Within r2SCAN, GaSbO4 [Cmmm] (at 600 K) is found to have a median speed of the phonons responsible for heat conduction along the hardest heat-flow direction of 2.7 km/s and a median lifetime of heat-carrying phonons along the direction of lowest thermal conductivity of 5.1 ps.
Within r2SCAN, N₃WY [Ama2, No. 40] (temperature: 600 K) is found to have a median group velocity of heat-carrying phonons along the direction of highest thermal conductivity of 2.7 km/s and a median τ of heat-carrying phonons along the κ_max direction of 3.6 ps.
Au₂STe [Cm, No. 8] (temperature: 600 K) was studied in r2SCAN+rVV10, where its median speed of the phonons responsible for heat conduction along the hardest heat-flow direction equals 0.70 km/s and its median lifetime of heat-carrying phonons along the direction of lowest thermal conductivity equals 11 ps.
Within r2SCAN+rVV10, SbAs2P [Pm] (at 600 K) is found to have a median group velocity of heat-carrying phonons along the direction of highest thermal conductivity of 1.7 km/s and a median τ of heat-carrying phonons along the κ_max direction of 5.8 ps.
B₂CaIrO₆ [R3̄, No. 148] (temperature: 600 K) was studied in r2SCAN, where its median group velocity of heat-carrying phonons along the direction of highest thermal conductivity equals 2.7 km/s and its median τ of heat-carrying phonons along the κ_max direction equals 4.9 ps.
Within r2SCAN+rVV10, Bi₂Se₄Sr [R3̄m, No. 166] (temperature: 300 K) is found to have a median group velocity of heat-carrying phonons along the direction of highest thermal conductivity of 1.2 km/s and a median τ of heat-carrying phonons along the κ_max direction of 14 ps.
Within r2SCAN+rVV10, BaYCuSe3 [Cmcm] (at 300 K) is found to have a median speed of the phonons responsible for heat conduction along the hardest heat-flow direction of 1.7 km/s and a median lifetime of heat-carrying phonons along the direction of lowest thermal conductivity of 17 ps.
Within r2SCAN, Y2Te4O11 [C2/c] (at 300 K) is found to have a median group velocity of heat-carrying phonons along the direction of highest thermal conductivity of 2.1 km/s and a median τ of heat-carrying phonons along the κ_max direction of 10 ps.
Sr3AlP3 [Pnma] (at 300 K) was studied in r2SCAN+rVV10, where its median group velocity of heat-carrying phonons along the direction of highest thermal conductivity equals 1.6 km/s and its median τ of heat-carrying phonons along the κ_max direction equals 7.5 ps.
PdS₂SeSi [C2/m, No. 12] (temperature: 600 K) was studied in r2SCAN+rVV10, where its median group velocity of heat-carrying phonons along the direction of highest thermal conductivity equals 2.7 km/s and its median τ of heat-carrying phonons along the κ_max direction equals 7.7 ps.
ScSbS3 [P21/m] (at 600 K) was studied in r2SCAN+rVV10, where its median group velocity of heat-carrying phonons along the direction of highest thermal conductivity equals 2.0 km/s and its median τ of heat-carrying phonons along the κ_max direction equals 7.4 ps.
Within r2SCAN+rVV10, AsS₂ [C2, No. 5] (temperature: 300 K) is found to have a median speed of the phonons responsible for heat conduction along the hardest heat-flow direction of 1.1 km/s and a median lifetime of heat-carrying phonons along the direction of lowest thermal conductivity of 8.0 ps.
Within r2SCAN+rVV10, CdCl₆Pt [P3̄1c, No. 163] (temperature: 300 K) is found to have a median speed of the phonons responsible for heat conduction along the hardest heat-flow direction of 1.0 km/s and a median lifetime of heat-carrying phonons along the direction of lowest thermal conductivity of 17 ps.
Within r2SCAN+rVV10, monoclinic germanium arsenide (temperature: 600 K) is found to have a median speed of the phonons responsible for heat conduction along the hardest heat-flow direction of 0.84 km/s and a median lifetime of heat-carrying phonons along the direction of lowest thermal conductivity of 28 ps.
Within r2SCAN, H₂LiNSr₂ [Pnma, No. 62] (temperature: 300 K) is found to have a median speed of the phonons responsible for heat conduction along the hardest heat-flow direction of 2.2 km/s and a median lifetime of heat-carrying phonons along the direction of lowest thermal conductivity of 31 ps.
Al₃N₄Y [Cm, No. 8] (temperature: 300 K) was studied in r2SCAN, where its median group velocity of heat-carrying phonons along the direction of highest thermal conductivity equals 3.3 km/s and its median τ of heat-carrying phonons along the κ_max direction equals 13 ps.
Within r2SCAN+rVV10, In₂S₅Zn₂ [R3m, No. 160] (temperature: 300 K) is found to have a median speed of the phonons responsible for heat conduction along the hardest heat-flow direction of 2.0 km/s and a median lifetime of heat-carrying phonons along the direction of lowest thermal conductivity of 270 ps.
Within r2SCAN+rVV10, AsSeSi [Pnna, No. 52] (temperature: 600 K) is found to have a median group velocity of heat-carrying phonons along the direction of highest thermal conductivity of 2.1 km/s and a median τ of heat-carrying phonons along the κ_max direction of 14 ps.
Within r2SCAN, V5Se4 [C2/m] (at 600 K) is found to have a median group velocity of heat-carrying phonons along the direction of highest thermal conductivity of 2.2 km/s and a median τ of heat-carrying phonons along the κ_max direction of 5.4 ps.
Within r2SCAN+rVV10, α-lead(II) oxide [P4/nmm, No. 129] (temperature: 600 K) is found to have a median group velocity of heat-carrying phonons along the direction of highest thermal conductivity of 1.6 km/s and a median τ of heat-carrying phonons along the κ_max direction of 5.6 ps.
Within r2SCAN+rVV10, MnO₆Pd₂ [P3̄1m, No. 162] (temperature: 600 K) is found to have a median group velocity of heat-carrying phonons along the direction of highest thermal conductivity of 3.7 km/s and a median τ of heat-carrying phonons along the κ_max direction of 11 ps.
Within r2SCAN, AgMgRhF6 [P-31c] (at 600 K) is found to have a median speed of the phonons responsible for heat conduction along the hardest heat-flow direction of 1.3 km/s and a median lifetime of heat-carrying phonons along the direction of lowest thermal conductivity of 2.5 ps.
palladium diselenide [C2/c, No. 15] (temperature: 300 K) was studied in r2SCAN, where its median group velocity of heat-carrying phonons along the direction of highest thermal conductivity equals 1.5 km/s and its median τ of heat-carrying phonons along the κ_max direction equals 24 ps.
Within r2SCAN+rVV10, WMoTe3Se [P3m1] (at 300 K) is found to have a median speed of the phonons responsible for heat conduction along the hardest heat-flow direction of 1.3 km/s and a median lifetime of heat-carrying phonons along the direction of lowest thermal conductivity of 130 ps.